| formula | case | functional | proportion of Cl 3p character in the vertically ionised molecular orbital [%] | proportion of P 3p character in the vertically ionised molecular orbital [%] | proportion of P 3s character in the vertically ionised molecular orbital [%] | proportion of N 2p character in the vertically ionised molecular orbital [%] | rms radius of the hole orbital for vertical ionization [Å] |
|---|---|---|---|---|---|---|---|
| gaseous PCl2(hmds) | name: (bis(trimethylsilyl)amino)dichlorophosphine | ωB97M-V//ωB97X-D3(BJ) | 34 | 31 | 17 | 9 | 2.0 |